Simulation summary

We ran r2SCAN on ScHfCo2 (P4/mmm) (remark: metallic, and in good metals electrons carry most of the heat) and found that its B/G is 1.61, its P-wave velocity VP is 5.10 km/s, its transverse sound velocity is 2.97 km/s, its mean sound speed is 3.30 km/s, its Debye temperature θD is 392 K and its κ_min is 0.98 W/m-K.

When Co2CrAl (P4/mmm) is calculated with r2SCAN, the Curie temperature TC is 326 K, the magnetic ordering temperature in the mean-field approximation is 482 K, the θCW is 435 K and the bandwidth of spin-wave excitations is 574 meV. Measurements on Co2CrAl (L2_1, Fm-3m) find a Curie temperature of 334 K (polycrystal, annealed 1200 K, 24 h).

We ran r2SCAN + spin-orbit coupling on YCoPdGe2 (I-4m2) and found that its orbital contribution to the Co magnetic moment with spins oriented along the c axis is 0.067 Bohr magnetons and its Co orbital magnetic moment (spin quantization axis along [1 −1 0]) is 0.065 Bohr magnetons.

When Sc5Rh (C2/m) is calculated with r2SCAN, the theoretical electronic band gap is 0.00 eV.

When CoMnAlO4 (P4_122) is calculated with r2SCAN+U, the DOS effective mass md* of the conduction band is 5.8 m0, the NC (300 K) is 3.5e+20 cm^-3, the gap to the next-higher conduction band in the same spin channel is 0.00 eV, the effective mass of a hole (m*h) is 6.0 m0, the hole density-of-states effective mass is 5.3 m0 and the valence-band effective DOS at 300 K is 3.1e+20 cm^-3.

We ran r2SCAN on CaRh2GeSi (I4mm) and found that its principal EFG component Vzz at the Ca site is -2.00 ×10²¹ V/m², its asymmetry parameter η of the Ca EFG tensor is 0.00, its absolute value of the nuclear quadrupole coupling constant of calcium is 1.98 MHz, its highest-frequency Ca NQR line is 0.423 MHz, its principal EFG component Vzz at the Rh site is 0.60 ×10²¹ V/m² and its asymmetry parameter η of the Rh EFG tensor is 0.66.

We ran r2SCAN on NaBa3BiO6 (R-3c) and found that its splitting of the top two valence bands is 0.00 eV.

When C18H24N6O6S2 (P-1) is calculated with r2SCAN+rVV10, the theoretical minimum direct energy gap is 3.15 eV.